Simulation summary

compound & space group & method & result \\
\hline
C12H12Br2N2Zn & #2 & r2SCAN+rVV10 & elastic modulus c44 5.9 GPa; elastic modulus c55 7.3 GPa; elastic modulus c66 7.5 GPa; elastic modulus c14 2.8 GPa; elastic modulus c15 -0.1 GPa; elastic modulus c16 1.8 GPa \\
silver bichromate & #2 & r2SCAN meta-GGA & elastic modulus c24 -1.5 GPa; elastic modulus c25 -0.5 GPa; elastic modulus c26 -12.8 GPa; elastic modulus c34 -0.8 GPa; elastic modulus c35 -4.3 GPa; elastic modulus c36 -2.2 GPa \\